Simulation summary

Q: What does rev-vdW-DF2 give for the (110) surface of Pd3Zn2O8 [C2/m] (10.0 Å film)?
A: The electron affinity is 6.38 eV.

Q: What does HSE06 give for a (100)-oriented surface of KNa4I5 [Immm] (9.2 Å film)?
A: The electron affinity is 2.04 eV.

Task: estimate the PBEsol result for a (10-10)-oriented surface of ScGaAl2O6 [P-3m1] (8.2 Å film).
Answer: electron affinity 3.82 eV

Task: estimate the PBEsol result for a (100)-oriented surface of GaAl4As5 [I-4m2] (8.0 Å film).
Answer: electron affinity 4.29 eV

Q: What does LDA give for a (010)-oriented surface of Rb2Au2SeTe [Amm2] (10.5 Å film) (remark: doubtful: the cells may differ in a second way, such as a distortion that only some of them made, so their differences needn't come from the stated change)?
A: The electron affinity is 2.85 eV.

Task: estimate the MS-B86bl result for a two-dimensional (2D) nanosheet of Te2SeO7 [Pmn2_1] (2 layers).
Answer: electron affinity 4.68 eV

Task: estimate the r2SCAN result for the (010) surface of TiVO4 [Imm2] (7.5 Å film).
Answer: electron affinity 4.63 eV

Task: estimate the PBEsol result for a (10-11)-oriented surface of CaZrO3 [R-3] (9.2 Å film).
Answer: electron affinity 1.45 eV

Task: estimate the r2SCAN result for the (100) surface of NaAgN2O4 [Fdd2] (3.8 Å film).
Answer: electron affinity 3.36 eV

As measured, AgCl (Fm-3m) has an electron affinity of 3 eV.
Task: estimate the HSE12 result for a (100)-oriented surface of AgCl [P4_2/mnm] (7.1 Å film).
Answer: electron affinity 3.73 eV

Task: estimate the rev-vdW-DF2 result for a two-dimensional (2D) nanosheet of Sn2SSe3 [R-3m] (2 layers).
Answer: electron affinity 5.83 eV

Task: estimate the HSE06 result for a (10-10)-oriented film of Rb2LiCrI6 (about 14 Å thick (on the ordered crystal's own axes)).
Answer: electron affinity 3.73 eV

Task: estimate the r2SCAN result for a (100)-oriented surface of Si2GeSn [P2/m] (20.0 Å film, hydrogen-capped).
Answer: electron affinity 3.97 eV

Q: What does HSE12 give for a (010)-oriented surface of HgZn2S3 [Cmc2_1] (10.2 Å film)?
A: The electron affinity is 4.06 eV.

Q: What does PBEsol+D3(BJ) give for a two-dimensional (2D) nanosheet of SbInSeTe2 [R3m] (2 layers) (remark: doubtful)?
A: The electron affinity is 4.13 eV.

Task: estimate the HSE06 result for a (11-20)-oriented surface of Al2BPAs2 [P3m1] (7.5 Å film).
Answer: electron affinity 4.25 eV

Q: What does r2SCAN give for a (001)-oriented surface of Ba2Si3O8 [P2_1/c] (13.9 Å film)?
A: The electron affinity is 1.62 eV.

Task: estimate the r2SCAN+SOC result for a (100)-oriented surface of CsGaSe2 [C2/c] (10.5 Å film).
Answer: electron affinity 2.44 eV

Q: What does HISS give for a (110)-oriented surface of HfSeTe [F-43m] (11.0 Å film)?
A: The electron affinity is 4.99 eV.

Q: What does rMS-RPBEl give for a (110)-oriented surface of Zn2OS [I-42d] (3.5 Å film)?
A: The electron affinity is 3.15 eV.

Task: estimate the r2SCAN result for a (010)-oriented surface of Pb4S3Se [P2_1/m] (8.4 Å film).
Answer: electron affinity 3.14 eV

In the lab, PbS (Fm-3m) shows an electron affinity of 4.6 eV (300 K).
Task: estimate the r2SCAN result for a (010)-oriented surface of PbS [P2_1/m] (6.0 Å film).
Answer: electron affinity 4.13 eV

Q: What does SCAN give for the (110) surface of Pb3SnSe4 [P4/mmm] (15.1 Å film)?
A: The electron affinity is 3.76 eV.

Q: What does HSE03 give for a (100)-oriented surface of MgZn2SSe2 [I-4m2] (7.9 Å film)?
A: The electron affinity is 3.42 eV.

Q: What does LDA give for a (11-20)-oriented surface of CaHgO2 [P6_3/mmc] (5.3 Å film)?
A: The electron affinity is 2.84 eV.

Task: estimate the rMS-RPBEl result for a (001)-oriented surface of Ca2MgO3 [Immm] (14.6 Å film).
Answer: electron affinity 0.92 eV

Task: estimate the HISS result for a two-dimensional (2D) nanosheet of V2Se3 (remark: doubtful: the k-points may have missed a band edge, or a crossing of bands).
Answer: electron affinity 5.34 eV

Q: What does AM05 give for a (010)-oriented surface of BaScCuSe3 [P2_1/m] (6.0 Å film)?
A: The electron affinity is 3.28 eV.

Task: estimate the r2SCAN+D3(BJ)-ATM result for a (100)-oriented surface of GaAl2AsSb2 [I-4m2] (6.4 Å film).
Answer: electron affinity 4.82 eV

Task: estimate the PBEsol result for a two-dimensional (2D) nanosheet of GaAlSe3.
Answer: electron affinity 4.12 eV

Task: estimate the SCAN+rVV10 result for the (001) surface of wolframite-type GaTaO4 [P2/c] (5.0 Å film).
Answer: electron affinity 4.01 eV

Task: estimate the HSE12 result for a (11-20)-oriented surface of In5N4P [R3m] (7.2 Å film).
Answer: electron affinity 4.40 eV